Computed values

hexagonal Ba3Pt2TiO9 (P6_3/mmc, no. 194) was studied in r2SCAN, where its net magnetization equals 0.00 Bohr magnetons per atom.
Within HSE06, tetragonal LiBaP (P4/nmm, no. 129) is found to have a net magnetization of 0.00 Bohr magnetons per atom.
Within r2SCAN, monoclinic erbium oxyfluoride (ErOF) (P2_1/c, no. 14) (remark: 4f moments left out) is found to have a net magnetization of 0.00 Bohr magnetons per atom.
orthorhombic Sr4(CN2)N2 (Pnma, no. 62) was studied in r2SCAN+rVV10, where its net magnetization equals 0.00 Bohr magnetons per atom.
Within r2SCAN+rVV10, monoclinic Cs4Li2SiAs2Te2 (P2/c, no. 13) is found to have a net magnetization of 0.00 Bohr magnetons per atom.
Within r2SCAN+rVV10, monoclinic Nb3Si5As (C2, no. 5) is found to have a net magnetization of 0.00 Bohr magnetons per atom.
Within r2SCAN, Hf10C6As5 (P2/m) is found to have a net magnetization of 0.00 Bohr magnetons per atom.
trigonal Hg9O2F14 (P-3, no. 147) was studied in r2SCAN+rVV10, where its net magnetization equals 0.00 Bohr magnetons per atom.
Within r2SCAN, hexagonal Ti5Si3B (P6_3/mcm, no. 193) is found to have a net magnetization of 0.00 Bohr magnetons per atom.
monoclinic V6Ni20ZnGa (P2_1/m, no. 11) was studied in r2SCAN, where its net magnetization equals 0.00 Bohr magnetons per atom.
cubic NbCoSn (F-43m, no. 216) was studied in r2SCAN, where its net magnetization equals 0.00 Bohr magnetons per atom.
LiBiZnO2(SO4) (Pnma) was studied in PBEsol, where its net magnetization equals 0.00 Bohr magnetons per atom.
Within r2SCAN+rVV10, monoclinic Rb2GdLuO4 (P2/m, no. 10) is found to have a net magnetization of 0.00 Bohr magnetons per atom.
Within r2SCAN+rVV10, cubic Ba2AgBiO6 (Fm-3m, no. 225) is found to have a net magnetization of 0.00 Bohr magnetons per atom.
monoclinic Sn3WTe5 (Pc, no. 7) was studied in HSE06+D3, where its net magnetization equals 0.00 Bohr magnetons per atom.
Within r2SCAN+rVV10, rhombohedral Sr6O5Cl2 (R-3m, no. 166) is found to have a net magnetization of 0.00 Bohr magnetons per atom.
monoclinic Ru15Zn2Al (C2/m, no. 12) was studied in r2SCAN, where its net magnetization equals 0.00 Bohr magnetons per atom.
Within r2SCAN+U, monoclinic KBa5BiZn3Ge5O21 (P2_1, no. 4) is found to have a net magnetization of 0.00 Bohr magnetons per atom.
TlZn8Co15S32 (R-3m) was studied in r2SCAN, where its net magnetization equals 0.00 Bohr magnetons per atom.
tetragonal Ti13Ta2NbN16 (P4/mmm, no. 123) was studied in r2SCAN, where its net magnetization equals 0.00 Bohr magnetons per atom.
Ru4PoTe7 (R3) was studied in r2SCAN+rVV10, where its net magnetization equals 0.00 Bohr magnetons per atom.
hexagonal Zr9In4C6 (P6_3/mmc, no. 194) was studied in r2SCAN, where its net magnetization equals 0.00 Bohr magnetons per atom.
Within HSE06, rhombohedral BiAlO3 (R-3, no. 148) is found to have a net magnetization of 0.00 Bohr magnetons per atom.
Within r2SCAN+rVV10, trigonal Zr7Se12S2 (P-3, no. 147) is found to have a net magnetization of 0.00 Bohr magnetons per atom.
cubic CoTi7N8 (Fm-3m, no. 225) was studied in r2SCAN (remark: the magnetic order is undecided), where its net magnetization equals 0.16 Bohr magnetons per atom.
orthorhombic ZnBeO2 (Pca2_1, no. 29) was studied in r2SCAN, where its net magnetization equals 0.00 Bohr magnetons per atom.
TiNF (Pmmn) was studied in rev-vdW-DF2, where its net magnetization equals 0.00 Bohr magnetons per atom.
Within r2SCAN, LiNi3Sn2 (Pnnm) is found to have a net magnetization of 0.00 Bohr magnetons per atom.
triclinic V2W8Mo2O35 (P1, no. 1) was studied in r2SCAN+rVV10, where its net magnetization equals 0.00 Bohr magnetons per atom.
Within r2SCAN+U, monoclinic Li3Cr2VO6 (C2/m, no. 12) (remark: the magnetic order is undecided) is found to have a net magnetization of 0.33 Bohr magnetons per atom.
monoclinic silver bismuth tetraiodide (AgBiI4) (P2/c, no. 13) was studied in r2SCAN+D4, where its net magnetization equals 0.00 Bohr magnetons per atom.
tetragonal IrAl2 (I4/mmm, no. 139) was studied in r2SCAN, where its net magnetization equals 0.00 Bohr magnetons per atom.